First-principles data

PBEsol gives the (010) surface plane of NbMoAl₆ in C2/m (thickness t = 5.8 Å) a net magnetic moment of 0.00 μB per atom.
HSE06 gives the (101̄1) surface plane of Na₂Li₂PbSb₂ in R3̄m (thickness t = 8.4 Å) a theoretical smallest direct gap of 0.911 eV.
PET-MAD-S 1.6 (machine-learned potential) predicts that MgCdHg₄S₆ in Cm has a formation energy of -0.57 eV per atom.
r2SCAN gives the (110) surface of Sc8C2N3 in C2/m (11.0 Å film) a density of states within about 0.2 eV of the Fermi level of 0.769 states/eV per atom.
r2SCAN gives the (100) surface plane of EuHfS₃ in Pnma (thickness t = 14.1 Å) a surface energy of 0.71 J/m².
r2SCAN gives Sb₆S₂Te₇ in C2/m a theoretical smallest direct gap of 0.292 eV.
AM05 predicts that Cu2HgSiS2Te2 in Fmm2 has a formation energy of -0.16 eV per atom.
PET-OMat-S (machine-learned potential) predicts that the (11-20) surface of SrAl2 in P6/mmm (13.9 Å film) has a surface energy of 0.97 J/m².
r2SCAN gives Be₃ZnSeTe₃ in Pmm2 a shear modulus (Hill average) of 39.15 GPa, a Young's modulus (Hill average) of 96.71 GPa, a Poisson's ratio (Hill average) of 0.235, a longitudinal speed of sound in a polycrystal of 4.706 km/s, a transverse speed of sound in a polycrystal of 2.769 km/s and an elastic Debye temperature of 323.5 K.
TASK gives Rb₂N₃I in P4/mbm a theoretical widest gap near the Fermi level of 6.138 eV and a theoretical gap between filled and empty levels of 6.138 eV.
PBEsol predicts that TaSi₃Ge₄ in P4̄3m has a volume of 22.6 Å³ per atom.
HSE06 predicts that AgInSn₂ in P4/mmm has a density of states within about 0.4 eV of the Fermi level of 0.362 states/eV per atom.
PBEsol predicts that neutral antisite cobalt on the tin sublattice in Fe₂CoSn in F4̄3m (periodic cell with 32 atoms) has a mean outward shift of the defect site's first shell of neighbours of -0.127 Å and a largest shift of a host atom of 0.177 Å.
When InSb (F-43m) is measured, the work function is 4.75 eV (single crystal, (110) face, n-type). HSE06 predicts that the (110) surface plane of indium antimonide-IV in Cmcm (thickness t = 13.0 Å) has a work function of 4.52 eV.
r²SCAN+SOC predicts that the (100) surface plane of YScSb in P4/nmm (thickness t = 8.6 Å) has a surface energy of 1.23 J/m².
HISS+SOC predicts that the (100) surface plane of InGa₂P₃ in C2 (thickness t = 11.8 Å) (remark: doubtful: it includes the strain energy of another functional's geometry) has a surface energy of 0.86 J/m².